Calculated properties

Compound	Space group	Functional	Result
CaMgPt	Pnma	r2SCAN	net magnetic moment 0.0 μB per atom
Cu3TaTe3S	R3m	HSE06+D3	formation energy -0.4 eV per atom
manganese hydride (Mn4H7)	P21/m, no. 11	r2SCAN+rVV10	shear modulus 44 GPa; Young's modulus 110 GPa
GeW2O8	P2/c, no. 13	HSE06	lattice thermal conductivity in its best direction at 300 K by the Boltzmann equation in HSE06 9.91 W/(m K)
scandium indium nitride (Sc7In3N2)	I4/mmm, no. 139	r2SCAN	volume 19 Å³ per atom
Ag2ZnAl	Pmm2	r2SCAN	root-mean-square Fermi velocity 11.78 10⁵ m/s; plasma frequency along a 7.52 eV; plasma frequency along b 8.40 eV; plasma frequency along c 7.19 eV
Sc5Pd2	Cccm	r2SCAN	formation energy -0.5 eV per atom
CaFeTeO6	C2, no. 5	r2SCAN	largest atomic moment 3.12 μB; magnetisation 0.00 T; lead of parallel spins over the best other order -7 meV per magnetic atom